We ran r2SCAN+rVV10 on Al4Cd7CaAs4S8 in Cm and found that its B0 is 57 GPa. We ran r2SCAN meta-GGA on ZnAg3O2 in P31m and found that its cell volume per atom is 14.1 A^3/atom. We ran a photovoltaic cell's simulation (drift-diffusion, with HSE06's gap and AMSET on r2SCAN's bands) on ordered In0.8Al0.2P in I-4 (light: lamp, lifetime: 1, gap: HSE06, bands: semilocal) and found that its power conversion efficiency under lamp illumination is 27.0 %, its open-circuit voltage under lamp illumination is 0.94 V, its short-circuit current density Jsc normalized to lamp irradiance is 358 mA/W and its FF (lamp illumination) is 80 %. We ran r2SCAN meta-GGA on GaLaCa2S5 in Pnma and found that its calculated density is 3.60 g cm⁻³ and its energy of cohesion is 4.87 eV per atom.